First-principles data

hydroxylated monoclinic HfO2(001), with 7.6 bridging OH per nm², then modified (OH replaced by Br: 0.9 per nm²), recoil ejection of Br from the surface, kick along the outward normal to the Br atom, which has 1 Br-Hf bond to the surface and is outermost, 1.06 nm² cell at 0 K | r2SCAN molecular dynamics (remark: not checked against measurements; it probably comes clear as an ion, and the cost of making it neutral is counted) | Eth for recoil ejection 5.68 eV | recoil threshold energy normalised by the frozen-atom removal energy 1.09
non-crystalline Al₂O₃ with OH, in reconstructed form, recoil ejection of OH from the surface, kick along the outward normal to the group OH as a whole, which has 1 O-Al bond to the surface and whose O lies 0.41 Å below the highest atom, 1.11 nm² cell at 0 K | r2SCAN molecular dynamics (remark: not checked against measurements; a learned potential made the glass; the threshold for a recoil of one of its atoms alone could be quite different) | Eth for recoil ejection 7.47 eV | recoil threshold energy normalised by the frozen-atom removal energy 1.20
initially clean Al(111) surface with Cl at a coverage of 7.3 × 10¹⁴ cm⁻², recoil ejection of AlCl from the surface, kick along the outward normal to the group fragment of 1 Al and 1 Cl as a whole with ligands that it shared with its neighbours, which has 8 Al-Al and 1 Cl-Al bonds to the surface and whose Al lies 5.72 Å below the highest atom, 0.83 nm² cell at 0 K | r2SCAN molecular dynamics (remark: this method missed its lab check on differences between elements' cohesive energies; may be off, as the trajectory didn't conserve energy well; it passes close to another atom; the threshold for a recoil of one of its atoms alone could be quite different) | Eth for recoil ejection 3.43 eV | recoil threshold energy normalised by the frozen-atom removal energy 1.30
initially bare Si(100), with buckled dimers (p(2×2)), then modified (added HCl: 1.7 per nm²), recoil ejection of H from the surface, kick along the outward normal to the H atom, which has 1 H-Si bond to the surface and lies 0.51 Å below the highest atom, 1.18 nm² cell at 0 K | r2SCAN molecular dynamics (remark: this method missed its lab check on differences between elements' cohesive energies) | Eth for recoil ejection 3.61 eV | recoil threshold energy normalised by the frozen-atom removal energy 1.03